Calculated properties

Task: estimate the PBEsol+DMFT result for wolframite-type nickel molybdate (+1.6% uniaxial strain along [010]).
Answer: largest lasting moment of a d shell in the paramagnet 1.841 μB and largest instantaneous moment of a d shell 1.890 μB

Q: What does PBEsol+DMFT give for tetragonal chromium germanide (Cr₅Ge₃) (I4/mcm)?
A: The largest lasting moment of a d shell in the paramagnet is 0.541 μB, the largest instantaneous moment of a d shell is 2.103 μB and the mass enhancement of the quasiparticles is 1.535.

Q: What does PBEsol+DMFT give for Co4Pt3Mn2 (C2/m)?
A: The largest lasting moment of a d shell in the paramagnet is 3.366 μB and the largest instantaneous moment of a d shell is 3.582 μB.

Q: What does PBEsol+DMFT give for tetragonal MnPtGa₂ intermetallic (P4/mmm) (remark: not the ground state)?
A: The largest lasting moment of a d shell in the paramagnet is 2.411 μB and the largest instantaneous moment of a d shell is 2.861 μB.

Q: What does PBEsol+DMFT give for tetragonal LiMnAu₄Zn₂ intermetallic (P4/mmm) (remark: not the ground state)?
A: The largest lasting moment of a d shell in the paramagnet is 3.765 μB and the largest instantaneous moment of a d shell is 3.861 μB.

Task: estimate the PBEsol+DMFT result for trigonal rubidium silver chromium iodide (Rb₂AgCrI₆) (P3̄m1).
Answer: largest lasting moment of a d shell in the paramagnet 3.383 μB and largest instantaneous moment of a d shell 3.561 μB

Task: estimate the PBEsol+DMFT result for orthorhombic Cr₃Ru₅ intermetallic (Cmmm) (on the lattice of Cr3Ni5).
Answer: largest lasting moment of a d shell in the paramagnet 0.266 μB, largest instantaneous moment of a d shell 1.932 μB and mass enhancement of the quasiparticles 1.220

Task: estimate the PBEsol+DMFT result for tetragonal Nb₄W₅ intermetallic (I4/mmm) (+1.2% uniaxial strain along [110]).
Answer: largest lasting moment of a d shell in the paramagnet 0.068 μB, largest instantaneous moment of a d shell 1.715 μB and mass enhancement of the quasiparticles 1.044

Task: estimate the PBEsol+DMFT result for trigonal HfMn₃Ga₈ intermetallic (P3m1).
Answer: largest lasting moment of a d shell in the paramagnet 3.642 μB and largest instantaneous moment of a d shell 3.765 μB

Task: estimate the PBEsol+DMFT result for Ta4NbMo (Amm2).
Answer: largest lasting moment of a d shell in the paramagnet 0.143 μB, largest instantaneous moment of a d shell 1.728 μB and mass enhancement of the quasiparticles 1.042

Task: estimate the PBEsol+DMFT result for trigonal Ti₃SbO₂ (P3̄m1) (at 3 GPa).
Answer: largest lasting moment of a d shell in the paramagnet 0.301 μB, largest instantaneous moment of a d shell 1.619 μB and mass enhancement of the quasiparticles 1.357

Task: estimate the PBEsol+DMFT result for HfTa3V4 (Cmmm).
Answer: largest lasting moment of a d shell in the paramagnet 0.675 μB, largest instantaneous moment of a d shell 1.980 μB and mass enhancement of the quasiparticles 1.447